Computed values

At the rev-vdW-DF2 on r2SCAN+rVV10 geometries level, the reaction Si-N + HBr → Si-Br + H-N of one molecule with one Si-N bond in SiOCN glass (H atomic fraction 11%, model stoichiometry Si40O40N18C10H14) (at one 1.73 Å bond picked as typical, with the attacked Si bonded to 3 O and 1 N, and the leaving N to 3 Si at angles of 115° and 122° to the bond) (remark: the same calculation in r2SCAN+rVV10 missed its lab check on reaction energies; the glass is a bond-switching model) shows a reaction energy (from the free gas and the empty glass, negative if favourable) of 0.60 eV.
According to optB88-vdW//rev-vdW-DF2, the reaction CH3CCH* → CH3CC* + H* on Al-terminated NiAl(100) (remark: not checked against measurements) has a reaction energy (each species adsorbed separately) of 0.41 eV.
At the RPBE//rev-vdW-DF2 level, the reaction AlI2* + CuCl* → AlClI2* + Cu* on Al/Cu-terminated η2-CuAl(001) (axes b < c < a) (remark: this method puts whole depositions too far uphill) shows a reaction energy (each species adsorbed separately) of 0.09 eV.
At the PBE0-D3(BJ) on r2SCAN+rVV10 geometries level, the reaction Hf-O + H2 → Hf-H + H-O of one molecule with one Hf-O bond in non-crystalline HfAl2O5 (at one 2.11 Å bond picked as typical, with the attacked Hf bonded to 8 O, and the leaving O to 2 Al and 1 Hf at angles of 106° and 113° to the bond) (remark: the same calculation in r2SCAN+rVV10 missed its lab check on reaction energies; a learned potential made the glass; other bonds change too; the search is unsure in glasses with a metal; the attacked bond doesn't fully break) shows a reaction energy (from the free gas and the empty glass, negative if favourable) of 1.66 eV.
According to HSE06-D3(BJ)//r2SCAN+rVV10, the reaction SiHCl* → SiH* + Cl* (decomposition of an adsorbed fragment; the group's Cl moves to a surface Ge atom that is three or more bonds from its site) bridging neighbouring atoms of two dimers in one row (Ge and Ge) on otherwise clean Si(001)-2×1, with its top layer of Ge (2.36 nm² cell) (remark: not checked against measurements; the reference surface relaxed to a lower form) has a reaction energy of 0.31 eV.
At the r2SCAN+rVV10//rev-vdW-DF2 level, the reaction CN* → C* + N* on Ru/Si-terminated CsCl-type RuSi(110) precovered with 14.4 Si per nm² (0.97 nm² cell) (remark: not checked against measurements; the surface itself rearranges; an adsorbed state may be short-lived) shows a reaction energy (each species adsorbed separately) of -1.35 eV.
At the rev-vdW-DF2//r2SCAN+rVV10 level, the reaction C2H5* + H* → C2H6(g) (recombinative desorption) at two neighbouring top atoms (N-C2H5 and N-H) on H-terminated GaN(000-1) apart from the reaction site (H on three top atoms in four, 1.05 nm² cell) (remark: not checked against measurements; its electronic state is in doubt) shows a reaction energy (to the adsorbed products, before desorption) of 3.68 eV and a desorption energy of the gaseous product of 0.24 eV.
At the optB88-vdW//rev-vdW-DF2 level, the reaction cyclo[CH2CH2CH2CH2CH]* → cyclo[CH2CH2CH2CHCH]* + H* on Si-terminated Mo5Si3(110) (remark: not checked against measurements) shows a reaction energy (each species adsorbed separately) of -0.54 eV.
According to optB88-vdW//rev-vdW-DF2, the surface step CH2NH2* → CH2* + NH2* on Al-terminated ZrAl3(110) with the D0₂₃ structure (remark: not checked against measurements) has a reaction energy (each species adsorbed separately) of -1.27 eV.
According to optB88-vdW//rev-vdW-DF2, the reaction MoO(CH2CHCH2)* → Mo(CH2CHCH2)* + O* on Mo(111) (remark: this method puts whole depositions too far uphill) has a reaction energy (each species adsorbed separately) of 0.08 eV.
According to RPBE//rev-vdW-DF2, the reaction CH3* → CH2* + H* on Ni-terminated δ-Ni2Si(100) (axes b < a < c) precovered with 7.6 CH3 per nm² (1.05 nm² cell) (remark: not checked against measurements; the layer rearranges into a higher form than its reference, and a lower one may exist; the search may have missed a lower arrangement of the layer) has a reaction energy (each species adsorbed separately) of 0.36 eV.
At the RPBE//r2SCAN+rVV10 level, the ligand transfer F* + TiCl4 → Cl* + TiFCl3, which hands Cl to a top Ga atom (originally bonded to 5 F) on GaF3(01-12) at its fivefold site (2.01 nm² cell) (remark: not checked against measurements; the ligand ends on another atom) shows a reaction energy (from the most strongly bound state found to the separated products) of -0.21 eV.
At the rev-vdW-DF2//r2SCAN+rVV10 level, the etch step *RuO2F + *F → RuO2F2(g) (the Ru is an adatom, and takes F from the terrace) on Ru(10-10) bearing 1.1 terrace F per nm² (0.92 nm² cell) (remark: not checked against measurements; its electronic state is in doubt; r2SCAN+rVV10's magnetism here may be an artefact; the initial surface has a lower form) shows a reaction energy (to the separated products) of 6.58 eV, a reaction energy (to the adsorbed products, before desorption) of 1.10 eV and a reaction energy (to the adsorbed product in its lowest form found) of 0.17 eV.
At the r2SCAN+rVV10//rev-vdW-DF2 level, the reaction CH2C(O)CHC(O)O* → CH2C(O)CHCO* + O* on Rh(100) (remark: not checked against measurements) shows a reaction energy (each species adsorbed separately) of -0.18 eV.
At the RPBE//rev-vdW-DF2 level, C2H2(ads) → CHC(ads) + H(ads) on C54-TiSi2(131) (Si/Ti termination, a < b < c) (remark: not checked against measurements) shows a reaction energy (each species adsorbed separately) of 0.77 eV.
At the rev-vdW-DF2 level, the reaction EtCpH* → (EtCp)* + H* on Si-terminated NiSi2(111) precovered with 13.0 Si per nm² (1.15 nm² cell, EtCpH: 1-ethylcyclopentadiene) (remark: not checked against measurements; the surface itself rearranges; the layer rearranges into a higher form than its reference, and a lower one may exist) shows a reaction energy (each species adsorbed separately) of 0.29 eV.
At the RPBE//rev-vdW-DF2 level, the surface reaction N2O(ads) → N2(ads) + O(ads) on Cp-covered Ir(111) (1.9 Cp nm⁻²) (1.61 nm² cell) (remark: not checked against measurements; the layer rearranges into a lower form than its reference; the layer has a lower arrangement that the search missed) shows a reaction energy (each species adsorbed separately) of -1.91 eV.
According to r2SCAN on r2SCAN+rVV10 geometries, the reaction Sr-O + NH3 → Sr-NH2 + H-O of one molecule with one Sr-O bond in non-crystalline SrTiO3 (at one 2.61 Å bond picked for a low product, with the attacked Sr bonded to 8 O, and the leaving O to 1 Ti and 3 Sr at angles of 87°, 104° and 159° to the bond) (remark: the same calculation in r2SCAN+rVV10 missed its lab check on reaction energies; a learned potential made the glass; other bonds change too; the search is unsure in glasses with a metal; the attacked bond doesn't fully break) has a reaction energy (from the free gas and the empty glass, negative if favourable) of 0.42 eV.
At the r2SCAN+rVV10 level, the reaction O-H* + (O)2BCl* → (O)3B* + HCl (later ligand exchange; following O-H* + BCl3 → O-BCl2* + HCl and then O-H* + O-BCl2* → (O)2BCl* + HCl; the grafted B is bonded to two O and one OH of the surface) on hydroxylated α-Al2O3(0001) with 15.3 bridging OH/nm² (1.37 nm² cell) (remark: not checked against measurements) shows a reaction energy (to the separated products) of 0.39 eV, a reaction energy (to the adsorbed products, before desorption) of -0.14 eV and a desorption energy of the gaseous product of 0.54 eV.
According to rev-vdW-DF2//r2SCAN+rVV10, the etch step (*O)3SiF + HF(g) + NH3(g) → (*O)2SiF2 + *OH + NH3(g) (HF breaking the Si-O back bond, with NH3 as the proton's relay) on amorphous SiO2 with 4.1 OH per nm² (at a site where one Si atom starts bonded to F at 1.59, O at 1.60, O at 1.63, O at 1.63 Å, 1.45 nm² cell) (remark: not checked against measurements; one patch of a glass that a learned potential made; one site of one small amorphous model; the reference surface relaxed to a lower form; the surface is metastable, as it has a lower form) has a reaction energy (from the separated reactants to the separated products) of -0.90 eV, a reaction energy (from the separated reactants to the separated products, at the best site found) of -1.53 eV and a reaction energy (from the separated reactants to the adsorbed products, before desorption) of -1.64 eV.
According to optB88-vdW//rev-vdW-DF2, the reaction Al(CH3)3* → Al(CH3)2* + CH3* on Al-terminated θ-CuAl2(001) precovered with 3.8 (Cp) per nm² (1.83 nm² cell) (remark: this method puts whole depositions too far uphill; the surface itself rearranges; an adsorbed state may be short-lived; the search may have missed a lower arrangement of the layer) has a reaction energy (each species adsorbed separately) of 1.10 eV.
According to ωB97M-V//r2SCAN+rVV10, the reaction O-Zr(C5H5)(NMe2)2* + H2O → O-Zr(C5H5)(NMe2)(OH)* + HNMe2 (co-reactant's ligand exchange; following O-H* + ZrCp(NMe2)3 → O-Zr(C5H5)(NMe2)2* + HNMe2; the grafted Zr is bonded to one O of the surface; one surface proton has also moved) on amorphous Ta2O5 with 4.7 OH per nm² (1.27 nm² cell) (remark: not checked against measurements; one patch of a glass that a learned potential made; other bonds change too; the starting surface has a lower form) has a reaction energy (from the separated reactants to the separated products) of -1.79 eV, a reaction energy (from the separated reactants to the adsorbed products, before desorption) of -2.47 eV and a desorption energy of the gaseous product of 0.68 eV.
At the optB88-vdW//rev-vdW-DF2 level, the dissociation of adsorbed CH2C(O)CHCCH into adsorbed CH2CCHCCH and O on Al/Ir-terminated IrAl(110) with 11.7 preadsorbed Al atoms per nm² (1.02 nm² cell) (remark: not checked against measurements; the surface itself rearranges; an adsorbed state may be short-lived) shows a reaction energy (each species adsorbed separately) of -0.97 eV.
According to HSE06-D3(BJ)//r2SCAN+rVV10, the ligand transfer F* + AlCl(CH3)2 → Cl* + AlF(CH3)2, which hands Cl to a top Ga atom (originally bonded to 3 F and 2 O; already with 2 Cl in place of as many F) on F-terminated β-Ga2O3(010) (11.6 F/nm²) (1.37 nm² cell) (remark: not checked against measurements; other bonds change too; the ligand ends on another atom; the surface is metastable, as it has a lower form) has a reaction energy (from the most strongly bound state found to the separated products) of 2.15 eV.